{"formula": "elemental tin (Sn)", "sg": "I41/amd", "case": "white-tin-type structure, (010)[100] shear, other stresses relaxed", "xc": "r2SCAN", "shear modulus (at small strain) [GPa]": 30}
{"formula": "carbon (C)", "sg": "P63/mmc", "case": "graphitic phase, sheared on the (10-10) plane in the [-12-10] direction, remaining stresses zero", "xc": "r2SCAN+rVV10", "shear modulus (at small strain) [GPa]": 459}
{"formula": "ruthenium monosilicide (RuSi)", "sg": "Pm-3m", "case": "pure shear stress on the (110) plane in the [1-10] direction", "xc": "r2SCAN", "shear modulus (at small strain) [GPa]": 198}
{"formula": "wolfram (W)", "sg": "Pm-3n", "case": "A15 crystal, shear plane (011), shear direction [100], cell otherwise free to relax", "xc": "r2SCAN", "shear modulus (at small strain) [GPa]": 108}